Computed values

Compound, Space group, System, Functional, Remark, Result
GaN₃Sc₂, Immm, under uniaxial strain of +1.2% in the [100] direction, PBEsol, -, lowest optical phonon at the zone centre (negative if imaginary) 109.8 cm⁻¹
C, -, "ultrathin sheet, biaxially strained in plane by +0.8%", r2SCAN, -, lowest optical phonon at the zone centre (negative if imaginary) 887.1 cm⁻¹
LiLuO₂, R-3m, -, MACE-MPA-0 (machine-learned potential), -, lowest optical phonon at the zone centre (negative if imaginary) 85.36 cm⁻¹
LaYO3, P3m1, +1.2% uniaxial strain along [1-100], PBE, -, lowest optical phonon at the zone centre (negative if imaginary) 111.6 cm⁻¹; mean electronic relative permittivity 4.604; long-wavelength refractive index (mean over directions) 2.146
SSn₂Te, -, "ultrathin sheet, biaxially strained in plane by +4%", PET-OMat-S (machine-learned potential), -, lowest optical phonon at the zone centre (negative if imaginary) -115.7 cm⁻¹
MgO₂Zn, R-3m, "+1.5% biaxial strain in (0001), no Poisson relaxation", PET-OMat-S (machine-learned potential), -, lowest optical phonon at the zone centre (negative if imaginary) 143.6 cm⁻¹
zinc-blende SiGe, F-43m, -1% biaxial strain in the (001) plane, MACE-MPA-0 (machine-learned potential), -, lowest optical phonon at the zone centre (negative if imaginary) 321.6 cm⁻¹
Cd₃Hg₃S₅Se, Cm, -, PET-OMat-S (machine-learned potential), -, lowest optical phonon at the zone centre (negative if imaginary) 23.65 cm⁻¹
PbRu₄Si₃, R3, -, PBEsol, -, lowest optical phonon at the zone centre (negative if imaginary) 109.7 cm⁻¹
NiAs-type NiTe, -, under uniaxial strain of -3% in the [0001] direction, PET-OMat-S (machine-learned potential), -, lowest optical phonon at the zone centre (negative if imaginary) 91.21 cm⁻¹
InCl3, -, "sheet, on the lattice of InBr3", PET-OMAD-S (machine-learned potential), -, lowest optical phonon at the zone centre (negative if imaginary) 64.15 cm⁻¹
PbTi2ZrO6, P4/mmm, -, MACE-MPA-0 (machine-learned potential), -, lowest optical phonon at the zone centre (negative if imaginary) -161.7 cm⁻¹
AlCo₃Cu₄, P3m1, -, EAM (force field), -, lowest optical phonon at the zone centre (negative if imaginary) 33.34 cm⁻¹
O₄SiTi, Cmmm, -, r2SCAN, -, lowest optical phonon at the zone centre (negative if imaginary) 120.5 cm⁻¹
Ba₂O₆TiZr, P4mm, (110)-plane biaxial strain: -1%, rigid-ion Morse (force field), doubtful, lowest optical phonon at the zone centre (negative if imaginary) 108.2 cm⁻¹
Fe₃Mn₃Pd, R3, -, PET-OMat-S (machine-learned potential), -, lowest optical phonon at the zone centre (negative if imaginary) 125.1 cm⁻¹